DFT results

formula; space group; system; functional; remark; Seebeck coefficient at 300 K (doping 1e+18 per cm³) [μV/K]; Seebeck coefficient at 300 K (doping 1e+19 per cm³) [μV/K]; Seebeck coefficient at 300 K (doping 1e+20 per cm³) [μV/K]; Seebeck coefficient at 300 K (doping 1e+21 per cm³) [μV/K]
Cu₂C₃S₃; P1̄, no. 2; holes in the valence band; r2SCAN + SOC; The undoped crystal's own electrons and holes change the coefficient by 10 μV/K or more up to 10²¹ per cm³ at 300 K, up to 10²¹ at 600 K and up to 10²¹ at 900 K, and the second set's often at heavier doping and lower temperature too. Those values, of which some even have their sign reversed, hang on the overlap, and on giving electrons and holes the same relaxation time. r2SCAN can close a real gap. HSE06 gives these bands no gap; -21; -21; -22; -13